* Nb3Si (#82), (001) biaxial strain, ε∥ = -2.25%, ε⊥ = 0: SevenNet-0 (machine-learned potential) strain energy 22.52 meV/atom, average in-plane normal stress (+ tensile, − compressive) -9.780 GPa
* ordered ZnSe0.5Te0.5 (#160), biaxially strained by -3% in the (0001) plane: PBEsol strain energy 18.01 meV/atom, average in-plane normal stress (+ tensile, − compressive) -3.769 GPa
* GeSi5C6 (#156), biaxially strained by -4.5% in the (0001) plane: SevenNet-l3i5 (machine-learned potential) strain energy 73.86 meV/atom, average in-plane normal stress (+ tensile, − compressive) -25.86 GPa
* ferroelectric sodium nitrite, +1.6% uniaxial deformation along [001]: MACE-MPA-0+D3(BJ) (machine-learned potential) strain energy 0.685 meV/atom, longitudinal stress in uniaxial tension (+) or compression (−) 0.990 GPa